Relaxed structures from a DFT study of a vacancy of O next to a vacancy of O in HfSiO4 (I41/amd)

They can include metastable forms, forms that only their symmetry keeps from distorting, and reference structures, such as a clean host or a free molecule. Many lattices were held, and may come from another functional. Learned potentials proposed many of the starting structures, and made any amorphous part.

A supercell with the defect (30 Hf, 118 O and 30 Si atoms, charge -2), relaxed in r2SCAN:
178
Lattice="9.8718 3.2906 8.9562 3.2906 -9.8718 -8.9562 -3.2906 9.8718 -8.9562" pbc="T T T"
O 0.006 0.424 -16.751
Si 0.024 1.642 -15.673
O 1.219 -1.656 -15.264
O 1.246 1.643 -14.599
Hf 3.353 1.64 -14.223
O 3.286 -0.445 -13.79
O 0.006 3.719 -13.108
Si 3.29 -1.648 -12.694
Hf 0.029 1.641 -12.691
O 4.545 1.547 -12.378
O 2.078 -4.942 -12.269
O 2.114 1.655 -12.288
O 2.073 -1.645 -11.615
O 4.5 -1.618 -11.612
Si 3.297 -4.932 -11.195
Si 3.354 1.632 -11.238
Hf 0.006 4.938 -11.199
O 0.017 0.428 -10.786
O 6.553 0.437 -10.78
O 0.008 2.856 -10.788
O 6.576 2.973 -10.589
O 3.369 2.855 -10.159
O 3.307 -6.144 -10.113
O 3.29 -3.713 -10.12
O 3.321 0.434 -10.136
Hf 3.279 -8.231 -9.707
Hf 3.298 -1.637 -9.707
Si 0.009 1.642 -9.706
Si 6.581 1.657 -9.706
Hf 3.311 4.951 -9.709
O 1.217 -1.643 -9.293
O 5.351 -1.638 -9.259
O -1.207 4.924 -9.291
O 1.222 4.927 -9.292
O 5.355 4.995 -9.261
O 5.364 -4.916 -8.628
O 5.372 1.605 -8.597
O 7.796 1.594 -8.606
O 1.232 1.657 -8.639
O -1.222 8.238 -8.635
Hf 3.28 -4.934 -8.206
Si 6.577 -1.64 -8.202
Hf 3.309 1.653 -8.218
Si 0.007 4.925 -8.213
Si 6.585 4.954 -8.209
O 3.312 -7.009 -7.788
O 3.277 -2.855 -7.791
O 3.271 -0.42 -7.796
O 3.296 3.726 -7.796
O 3.288 6.154 -7.807
O 6.578 -2.859 -7.123
O 6.575 -0.437 -7.106
O 0.005 3.712 -7.134
O 6.588 3.724 -7.138
O -0.009 6.139 -7.136
O 6.583 6.153 -7.106
Hf 6.59 -4.929 -6.719
Si 3.269 -1.636 -6.714
Hf -0.005 1.636 -6.714
Hf 6.583 1.641 -6.718
Si 3.293 4.956 -6.722
Hf 0.033 8.213 -6.724
O 2.069 -4.939 -6.305
O 4.505 -4.931 -6.303
O 8.659 1.639 -6.294
O 2.074 1.663 -6.306
O 4.505 1.665 -6.297
O 2.056 8.189 -6.313
O 4.483 8.313 -6.275
O 8.652 -1.65 -5.636
O 2.06 -1.635 -5.631
O 4.492 -1.635 -5.641
O 8.68 4.931 -5.635
O 2.076 4.957 -5.645
O 4.509 4.965 -5.64
Si 3.284 -4.933 -5.23
Hf 6.573 -1.642 -5.216
Si 9.883 1.633 -5.224
Si 3.286 1.684 -5.221
Hf -0.001 4.936 -5.224
Hf 6.592 4.937 -5.223
Si 3.236 8.587 -5.137
O 6.599 -6.159 -4.814
O 6.572 -3.724 -4.812
O -0.003 0.433 -4.807
O 6.58 0.435 -4.801
O 0.002 2.862 -4.81
O 6.587 2.864 -4.807
O -0.013 7 -4.805
O 6.585 7.003 -4.796
O 9.876 -3.723 -4.174
O 3.287 0.458 -4.151
O 3.286 2.906 -4.151
O 3.265 7.154 -4.168
O 3.289 -3.718 -4.15
O 9.876 0.42 -4.142
O 9.886 2.855 -4.149
Hf 3.28 11.063 -3.95
Hf 3.295 5.049 -3.756
Si 6.585 -4.942 -3.735
Hf 9.866 -1.675 -3.725
Hf 3.265 -1.629 -3.738
Si 0 1.647 -3.729
Si 6.585 1.651 -3.719
Si 6.591 8.221 -3.723
O 1.202 -1.634 -3.306
O 5.353 -1.64 -3.318
O 7.783 -1.644 -3.317
O 5.375 4.942 -3.317
O 7.81 4.924 -3.312
O 1.218 4.954 -3.322
O 5.363 -4.948 -2.664
O 7.788 -4.914 -2.65
O 1.219 1.647 -2.656
O 5.364 1.655 -2.655
O 7.806 1.65 -2.652
O 7.815 8.218 -2.655
O 5.398 8.215 -2.624
Hf 9.874 -4.992 -2.258
Hf 3.295 1.674 -2.252
Si 6.568 -1.64 -2.231
Hf 9.867 1.633 -2.236
Si 6.591 4.927 -2.232
Hf 3.314 8.254 -2.25
O 3.28 -2.858 -1.832
O 9.863 -2.864 -1.838
O 3.284 -0.421 -1.836
O 9.863 -0.437 -1.815
O 3.282 3.73 -1.825
O 3.3 6.151 -1.845
O 6.563 -2.862 -1.167
O 6.579 -0.423 -1.161
O 6.584 3.71 -1.151
O 6.594 6.139 -1.154
O 6.585 10.29 -1.154
Si 3.282 -1.637 -0.758
Si 3.29 4.945 -0.755
Si 9.862 -1.664 -0.745
Hf 6.572 1.638 -0.68
Hf 6.581 8.205 -0.733
O 4.481 1.658 -0.359
O 11.109 -4.875 -0.301
O 2.061 1.639 -0.33
O 8.66 1.644 -0.325
O 4.517 8.237 -0.3
O 4.497 -1.652 0.316
O 8.648 -1.657 0.34
O 11.082 -1.656 0.328
O 4.502 4.947 0.332
O 8.666 4.92 0.332
Si 9.875 1.645 0.75
Si 3.285 1.652 0.732
Hf 6.576 11.502 0.746
Hf 6.567 -1.624 0.802
Hf 6.579 4.866 0.777
O 6.494 0.435 1.146
O 6.512 2.814 1.195
O 6.588 6.986 1.172
O 6.595 9.425 1.171
O 3.324 0.441 1.818
O 9.893 0.428 1.82
O 3.285 2.869 1.81
O 9.894 2.869 1.814
Si 6.582 8.203 2.245
Hf 9.82 -1.639 2.255
Si 6.337 1.563 2.39
O 5.367 4.915 2.666
O 7.795 4.899 2.66
O 7.799 1.65 3.246
O 7.799 8.218 3.322
Hf 9.811 1.644 3.727
Si 6.583 4.871 3.763
O 9.886 -0.442 4.15
O 6.588 3.701 4.871
O 8.638 1.562 5.612
O 8.671 4.957 6.316
Si 9.835 1.623 6.706
O 9.826 2.848 7.784
